Formula & Case & Method & Result \\
\hline
third transition state in the aqueous cleavage of the Si-Si bond of SiH2(OH)-Si(SiH3)2GeH3 (a cluster model of SiGe) by HF & 3 further explicit waters, etchant at 1 mol/L, associative path; at this point: H transfer & ωB97M-V/SMD//B3LYP-D4 & intrinsic atomic orbital charge on the central Si 1.45 e; intrinsic atomic orbital charge on the leaving Si -0.40 e \\
second intermediate in the aqueous cleavage of the Si-Si bond of SiH2(OH)-Si(GeH3)3 (a cluster model of SiGe) by OH⁻ & 3 further explicit waters, etchant at 1 mol/L, associative path; at this point: with the bond broken and a new group on the center & ωB97M-V/SMD//B3LYP-D4 & intrinsic atomic orbital charge on the central Si 1.37 e; intrinsic atomic orbital charge on the leaving Si -0.36 e \\
third transition state (TS3) on the pathway in which HF$_2$⁻ attacks SiH(GeH$_3$)F-GeH$_3$ (a cluster representing SiGe) in water and cleaves its Si–Ge bond & 3 further explicit waters, etchant at 1 mol/L, associative path; at this point: Si-F forms and H transfer & ωB97M-V/SMD//B3LYP-D4 & intrinsic atomic orbital charge on the central Si 1.34 e; intrinsic atomic orbital charge on the leaving Ge -0.38 e; Si-F Wiberg bond order (forming bond) 0.14 \\
third transition state in the aqueous cleavage of the Si-H bond of Si-H at a corner of a ten-atom cage cut from silicon and capped with H, as on a (111) face (a cluster model of silicon) by F⁻ & 3 further explicit waters, etchant at 1 mol/L, associative path; at this point: 2 H transfers & ωB97M-V/SMD//B3LYP-D4 & intrinsic atomic orbital charge on the central Si 0.59 e; intrinsic atomic orbital charge on the leaving H -0.40 e \\
the intermediate in the aqueous oxidation of the Si-Sn bond of SiH2(OH)-SnH3 (a cluster model of SiGeSn) by H2O2 & 3 further explicit waters, etchant at 1 mol/L, multistep oxidation; at this point: with the bond broken and a new group on the center & ωB97M-V/SMD//B3LYP-D4 & intrinsic atomic orbital charge on the central Si 1.36 e; intrinsic atomic orbital charge on the leaving Sn -0.15 e \\
third transition state in the aqueous cleavage of the Si-As bond of SiH2(OH)-AsH2 (a cluster model of arsenic-doped silicon) by F⁻ & 3 further explicit waters, etchant at 1 mol/L, associative path; at this point: H transfer & ωB97M-V/SMD//B3LYP-D4 & intrinsic atomic orbital charge on the central Si 1.43 e; intrinsic atomic orbital charge on the leaving As -0.48 e \\
the second transition state in the aqueous cleavage of the Si-Si bond of SiH3-SiH3 (a cluster model of silicon) by NH3 & 3 further explicit waters, etchant at 1 mol/L, direct path with no adduct; at this point: 2 H transfers & ωB97M-V/SMD//B3LYP-D4 & intrinsic atomic orbital charge on the central Si 0.94 e; intrinsic atomic orbital charge on the leaving Si 0.01 e \\
third transition state in the aqueous cleavage of the Si-Si bond of SiH2(OH)-Si(GeH3)3 (a cluster model of SiGe) by HF2⁻ & 3 further explicit waters, etchant at 1 mol/L, associative path; at this point: H transfer & ωB97M-V/SMD//B3LYP-D4 & intrinsic atomic orbital charge on the central Si 1.43 e; intrinsic atomic orbital charge on the leaving Si -0.24 e \\
second intermediate (Int2) for OH⁻ attack on SiH$_2$(GeH$_3$)-GeH$_3$ (a cluster representing SiGe) leading to Si–Ge bond rupture in water & 3 further explicit waters, etchant at 1 mol/L, associative path; at this point: with the bond broken and a new group on the center & ωB97M-V/SMD//B3LYP-D4 & intrinsic atomic orbital charge on the central Si 0.89 e; intrinsic atomic orbital charge on the leaving Ge -0.42 e; Si-O Wiberg bond order (new bond) 0.75 \\
second saddle point on the path by which water, aided by HF, cleaves the Si–Ge bond of the SiGe model compound SiH$_2$(GeH$_3$)-GeH$_3$ in aqueous solution & 3 further explicit waters, etchant at 1 mol/L, direct path with no adduct; at this point: 4 H transfers & ωB97M-V/SMD//B3LYP-D4 & intrinsic atomic orbital charge on the central Si 0.87 e; intrinsic atomic orbital charge on the leaving Ge -0.14 e \\
third transition state in the aqueous cleavage of the Si-Sn bond of Si(OH)3-SnH3 (a cluster model of SiGeSn) by water & 3 further explicit waters, in pure water, associative path; at this point: Si-O forms & ωB97M-V/SMD//B3LYP-D4 & intrinsic atomic orbital charge on the central Si 1.92 e; intrinsic atomic orbital charge on the leaving Sn -0.20 e; Si-O Wiberg bond order (forming bond) 0.25 \\
second transition state in the aqueous cleavage of the Si-Si bond of SiH2(OH)-SiH2SiH3 (a cluster model of silicon) by water & 3 further explicit waters, in pure water, direct path with no adduct; at this point: 2 H transfers & ωB97M-V/SMD//B3LYP-D4 & intrinsic atomic orbital charge on the central Si 1.38 e; intrinsic atomic orbital charge on the leaving Si -0.16 e \\
second intermediate in the aqueous cleavage of the Si-Si bond of Si(SiH3)2(OH)-SiH3 (a cluster model of silicon) by F⁻ & 1 further explicit water, etchant at 1 mol/L, associative path; at this point: with the bond broken and a new group on the center & ωB97M-V/SMD//B3LYP-D4 & intrinsic atomic orbital charge on the central Si 1.10 e; intrinsic atomic orbital charge on the leaving Si -0.21 e; Si-F Wiberg bond order (new bond) 0.58 \\
second intermediate (Int2) for HF$_2$⁻ attack on SiH(GeH$_3$)$_2$-GeH$_3$ (a cluster representing SiGe) leading to Si–Ge bond rupture in water & 3 further explicit waters, etchant at 1 mol/L, associative path; at this point: with the bond broken and a new group on the center & ωB97M-V/SMD//B3LYP-D4 & intrinsic atomic orbital charge on the central Si 0.80 e; intrinsic atomic orbital charge on the leaving Ge -0.39 e; Si-F Wiberg bond order (new bond) 0.57 \\
the second intermediate in the aqueous cleavage of the Si-Si bond of SiH2-SiH2 in the ring SiH2(SiH2)3 (a cluster model of amorphous silicon) by HF & 3 further explicit waters, etchant at 1 mol/L, associative path; at this point: with the bond broken and a new group on the center & ωB97M-V/SMD//B3LYP-D4 & intrinsic atomic orbital charge on the central Si 0.89 e; intrinsic atomic orbital charge on the leaving Si -0.31 e; Si-F Wiberg bond order (new bond) 0.58 \\
the intermediate in the aqueous cleavage of the Si-Ge bond of Si(OSiH3)(GeH3)2-GeH3 (a cluster model of SiGe under its native oxide) by water & 3 further explicit waters, in pure water, direct path with no adduct; at this point: with the bond broken and a new group on the center & ωB97M-V/SMD//B3LYP-D4 & intrinsic atomic orbital charge on the central Si 1.10 e; intrinsic atomic orbital charge on the leaving Ge -0.34 e \\
the third transition state in the aqueous cleavage of the Si-Si bond of SiH2(OH)-Si(GeH3)3 (a cluster model of SiGe) by OH⁻ & 3 further explicit waters, etchant at 1 mol/L, associative path; at this point: H transfer & ωB97M-V/SMD//B3LYP-D4 & intrinsic atomic orbital charge on the central Si 1.35 e; intrinsic atomic orbital charge on the leaving Si -0.17 e \\
second intermediate in the aqueous cleavage of the Si-Si bond of SiH2(OH)-Si(OH)3 (a cluster model of silicon) by F⁻ & 3 further explicit waters, etchant at 1 mol/L, associative path; at this point: with the bond broken and a new group on the center & ωB97M-V/SMD//B3LYP-D4 & intrinsic atomic orbital charge on the central Si 1.44 e; intrinsic atomic orbital charge on the leaving Si 0.79 e; Si-F Wiberg bond order (new bond) 0.58 \\
third intermediate in the aqueous cleavage of the Si-Sn bond of SiH2(OH)-SnH3 (a cluster model of SiGeSn) by HF & 3 further explicit waters, etchant at 1 mol/L, associative path; at this point: with the bond broken and a new group on the center & ωB97M-V/SMD//B3LYP-D4 & intrinsic atomic orbital charge on the central Si 1.45 e; intrinsic atomic orbital charge on the leaving Sn -0.03 e; Si-F Wiberg bond order (new bond) 0.59 \\
fourth transition state in the aqueous cleavage of the Si-Ge bond of SiH3-GeH3 (a cluster model of SiGe) by F⁻ & 3 further explicit waters, etchant at 1 mol/L, associative path; at this point: H transfer & ωB97M-V/SMD//B3LYP-D4 & intrinsic atomic orbital charge on the central Si 1.06 e; intrinsic atomic orbital charge on the leaving Ge -0.11 e \\
third intermediate in the aqueous cleavage of the Si-Si bond of SiH2(SiH3)-SiH3 (a cluster model of silicon) by HF2⁻ & 3 further explicit waters, etchant at 1 mol/L, associative path; at this point: with the bond broken and a new group on the center & ωB97M-V/SMD//B3LYP-D4 & intrinsic atomic orbital charge on the central Si 0.95 e; intrinsic atomic orbital charge on the leaving Si -0.27 e \\
second transition state (TS2) on the pathway in which OH⁻ attacks SiH$_2$(OH)-Ge(SiH$_3$)$_3$ (a cluster representing SiGe) in water and breaks its Si–Ge bond & 3 further explicit waters, etchant at 1 mol/L, direct path with no adduct; at this point: H transfer & ωB97M-V/SMD//B3LYP-D4 & intrinsic atomic orbital charge on the central Si 1.34 e; intrinsic atomic orbital charge on the leaving Ge -0.38 e \\
third intermediate in the aqueous cleavage of the Si-Ge bond of Si(OSiH3)2(GeH3)-GeH3 (a cluster model of SiGe under its native oxide) by F⁻ & 3 further explicit waters, etchant at 1 mol/L, associative path; at this point: with the bond broken and a new group on the center & ωB97M-V/SMD//B3LYP-D4 & intrinsic atomic orbital charge on the central Si 1.56 e; intrinsic atomic orbital charge on the leaving Ge -0.38 e; Si-F Wiberg bond order (new bond) 0.48 \\
TS3 structure on the Si–Ge cleavage pathway of SiHF$_2$-GeH$_3$ (a molecular model of SiGe) reacting with HF in water & 3 further explicit waters, etchant at 1 mol/L, associative path; at this point: 2 H transfers & ωB97M-V/SMD//B3LYP-D4 & intrinsic atomic orbital charge on the central Si 1.85 e; intrinsic atomic orbital charge on the leaving Ge -0.35 e \\